DyPd₂Pb (Fm3̄m, no. 225)
functional: DFT (r2SCAN)
ΔE_f: -0.6 eV atom⁻¹

Cu₃AgCd₂Si₂Se₈ (C2, no. 5)
functional: DFT (r2SCAN)
ΔE_f: -0.5 eV atom⁻¹